Calculations on the reaction Ru(C6H6)(chd)* → Ru(C6H6)* + chd* on Ru(10-15) precovered with 11.8 H per nm² (1.69 nm² cell, chd: 1,3-cyclohexadiene) with harmonic transition-state theory on rev-vdW-DF2 (remark: this method missed its lab check on clean surfaces' barriers; DFT didn't follow the whole path; may be too fast, as any rise to the separated fragments isn't counted) yield a base-10 logarithm of the reaction probability per incident gas molecule at 300 °C, if not blocked by the layer of 0.0.
With harmonic transition-state theory on RPBE//rev-vdW-DF2, we obtain for CH3CH2I* → CH2CH2I* + H* on Cp-precovered Ir(111) (1.9 Cp/nm²) (1.61 nm² cell) (remark: the layer has a lower arrangement that the search missed; any barrier to entering the layer is left out; further bonds break past the saddle) a base-10 logarithm of the reaction probability per incident gas molecule at 300 °C, if not blocked by the layer of -8.4.
Calculations on the surface reaction Rh(hfac)(CO)2* -> Rh(CF3C(O)CC(CF3)O)(CO)2* + H* over the (111) facet of Rh precovered with 11.4 Al per nm² (1.57 nm² cell, hfac: hexafluoroacetylacetonate) with harmonic transition-state theory on r²SCAN+rVV10//rev-vdW-DF2 (remark: the same calculation in rev-vdW-DF2 missed its lab check on clean surfaces' barriers; the layer has a lower arrangement that the search missed; the surface itself rearranges; the layer rearranges into a higher form than its reference, and a lower one may exist; the search may have missed a lower arrangement of the layer; the slab's lower magnetic state isn't used; may be too fast, as any rise to the separated fragments isn't counted) yield a base-10 logarithm of the reactive sticking coefficient at 300 °C of 0.0.
Calculations on CH3CH2I* dissociation to CH3CHI* and H* on the PhEt-covered Mo(110) surface (1.7 PhEt/nm²) (1.75 nm² cell, PhEt: ethylbenzene) with harmonic transition-state theory on RPBE//rev-vdW-DF2 (remark: the barrier may be far too high, as the path may not begin at the reactant's lowest pose; the layer rearranges into a higher form than its reference, and a lower one may exist; the search may have missed a lower arrangement of the layer; the path may rise further; any barrier to entering the layer is left out; only an estimate, as no saddle converged; further bonds break past the saddle) yield a base-10 logarithm of the reaction probability per incident gas molecule at 300 °C, if not blocked by the layer of -18.6.